DFT results

With r²SCAN+rVV10, we obtain for K<sub>3</sub>Mg<sub>2</sub>B<sub>11</sub>P<sub>14</sub> (P2<sub>1</sub>) a mass per unit volume of 2.58 g/cm3, an energy relative to the most stable decomposition products of 36 meV/atom and a cohesive energy E<sub>c</sub> of 4.71 eV/atom.
With DFT-r2SCAN, we obtain for intermetallic DyAuAl (Pnma) a mass per unit volume of 10.40 g/cm3, an energy relative to the most stable decomposition products of -49 meV/atom and a N(E<sub>F</sub>) of 0.49 per eV per atom.
With r²SCAN+rVV10, we obtain for NiMnO2F2 (Cmmm) a mass per unit volume of 5.13 g/cm3 and a cohesive energy E<sub>c</sub> of 4.73 eV/atom.
With DFT-r2SCAN, we obtain for VNi<sub>3</sub>B<sub>5</sub> (vanadium nickel boride) (Cmcm) a mass per unit volume of 6.59 g/cm3, an energy relative to the most stable decomposition products of 2 meV/atom, a cohesive energy E<sub>c</sub> of 5.93 eV/atom and a N(E<sub>F</sub>) of 0.40 per eV per atom.
Calculations on NaGdHg<sub>2</sub>O<sub>4</sub> (sodium gadolinium mercury oxide) (C2/c) with DFT-r2SCAN yield a mass per unit volume of 8.05 g/cm3, an energy relative to the most stable decomposition products of -16 meV/atom and a cohesive energy E<sub>c</sub> of 3.90 eV/atom.
Calculations on RbGdS<sub>4</sub> (rubidium gadolinium sulfide) (P4/nbm) with DFT-r2SCAN yield a mass per unit volume of 4.15 g/cm3, an energy relative to the most stable decomposition products of 0 meV/atom and a cohesive energy E<sub>c</sub> of 4.18 eV/atom.
Calculations on TlLuTeSe (R3m) with r²SCAN+rVV10 yield a mass per unit volume of 8.03 g/cm3 and a cohesive energy E<sub>c</sub> of 4.35 eV/atom.
Calculations on CdFe<sub>2</sub>O<sub>4</sub> spinel ferrite with r²SCAN+U yield a mass per unit volume of 5.75 g/cm3 and an energy relative to the most stable decomposition products of 15 meV/atom. Experiment gives it a density of 5.76 g/cm³ (spinel, X-ray density).
With r²SCAN+U, we obtain for inverse spinel magnesium orthotitanate (Imma) a mass per unit volume of 3.55 g/cm3 and an energy relative to the most stable decomposition products of 24 meV/atom. Experiment gives Mg2TiO4 (Fd-3m) a density of 3.52 g/cm³ (293 K).
With DFT-PBE, we obtain for CoTe6Br3 (R-3c) a mass per unit volume of 5.11 g/cm3, an energy relative to the most stable decomposition products of -25 meV/atom and a cohesive energy E<sub>c</sub> of 2.60 eV/atom.
Calculations on CaLu<sub>2</sub>O<sub>4</sub> (calcium lutetium oxide) (Cmcm) with DFT-PBE yield a mass per unit volume of 7.88 g/cm3, an energy relative to the most stable decomposition products of 50 meV/atom and a cohesive energy E<sub>c</sub> of 6.56 eV/atom. Experimentally, CaLu2O4 (CaFe2O4 type, Pnma) has a density of 8.09 g/cm³ (single crystal, X-ray diffraction).
With r²SCAN+rVV10, we obtain for FeSb<sub>2</sub>O<sub>4</sub> (P4<sub>2</sub>/mbc) a mass per unit volume of 5.61 g/cm3, an energy relative to the most stable decomposition products of 66 meV/atom and a cohesive energy E<sub>c</sub> of 4.55 eV/atom. When it is measured, the density is 5.53 g/cm³ (schafarzikite, single crystal).
With r²SCAN+rVV10, we obtain for LiCuO<sub>2</sub> (lithium copper oxide) (C2/m) a mass per unit volume of 4.66 g/cm3, an energy relative to the most stable decomposition products of 30 meV/atom and a cohesive energy E<sub>c</sub> of 4.15 eV/atom.
Calculations on intermetallic HfIr (P4/mmm) with DFT-r2SCAN yield a mass per unit volume of 17.83 g/cm3, an energy relative to the most stable decomposition products of 97 meV/atom, a cohesive energy E<sub>c</sub> of 7.70 eV/atom and a N(E<sub>F</sub>) of 0.74 per eV per atom.
Calculations on LiRhGe<sub>2</sub>O<sub>6</sub> (C2/c) with DFT-r2SCAN yield a mass per unit volume of 5.37 g/cm3, an energy relative to the most stable decomposition products of 72 meV/atom and a cohesive energy E<sub>c</sub> of 4.83 eV/atom.
With r²SCAN+U+rVV10, we obtain for RbMnCl4 (P21/c) a mass per unit volume of 2.84 g/cm3 and an energy relative to the most stable decomposition products of 51 meV/atom.